DFT results

HSE06 run on 4H-SiC (P63mc), W on Si's site, 4H polytype, charge -1, spin 3/2, on the hexagonal site of Si, about C3v symmetry, nucleus: Si with 4 C at 1.85 to 1.90 Å, 3.13 Å from the atom with the most spin, mean of 3 alike (remark: the isotropic part lacks core polarization) finished: A_iso(²⁹Si) = -7.75 MHz, silicon-29 dipolar hyperfine coupling constant (A∥ − A_iso)/2 = -0.66 MHz
HSE06 run on diamond cubic Si (Fd-3m), vacancy of Si next to a vacancy of Si, charge -1, spin 1/2, about Cs symmetry, nucleus: Si with 3 Si at 2.37 to 2.44 Å, 4.36 Å from the atom with the most spin, mean of 2 alike (remark: the ground state is unsure; may not be the lowest state of this charge; may be spin-contaminated; not the lowest state that a search found; the isotropic part lacks core polarization) finished: A_iso(²⁹Si) = -97.6 MHz, silicon-29 dipolar hyperfine coupling constant (A∥ − A_iso)/2 = -4.15 MHz
r²SCAN on HSE06 geometries run on beta-Si3N4 (P63/m), Ti on Si's site next to interstitial H, charge 0, spin 1/2, about Cs symmetry, nucleus: Si with 4 N at 1.67 to 1.78 Å, 2.81 Å from the atom with the most spin (remark: the isotropic part lacks core polarization) finished: A_iso(²⁹Si) = -40.9 MHz, silicon-29 dipolar hyperfine coupling constant (A∥ − A_iso)/2 = -1.21 MHz